First-principles data

- B₂PAs [P4̄m2, tetragonal], at 12 GPa: DSH calculated bandgap 1.76 eV